First-principles data

| Formula | Symmetry | Case | Theory | Result |
|---|---|---|---|---|
| PtPdSi | F-43m | - | HSE06 | D(E) averaged from about 0.2 eV below to about 0.2 eV above EF 0.363 states/eV per atom; avg. Fermi velocity vF 7.896 10⁵ m/s |
| tetragonal V₂RhSi₂ (vanadium rhodium silicide) | P4/mbm | on the lattice of Ti2RhSi2 | r2SCAN+D3(BJ)-ATM | D(E) averaged from about 0.2 eV below to about 0.2 eV above EF 0.600 states/eV per atom; electron spin polarization in an energy window around EF 35.83 %; largest atomic spin magnetic moment 1.388 μB |
| PtAu2Zn | P4mm | - | HSE06 | D(E) averaged from about 0.2 eV below to about 0.2 eV above EF 0.245 states/eV per atom; avg. Fermi velocity vF 10.83 10⁵ m/s |
| tetragonal Y₂NBi | P4/nmm | +2% biaxial strain in the (110) plane | optB86b-vdW | D(E) averaged from about 0.2 eV below to about 0.2 eV above EF 0.095 states/eV per atom; strain-induced change in total energy 9.935 meV/atom; average of the two in-plane principal stresses (tension taken as positive) 3.341 GPa |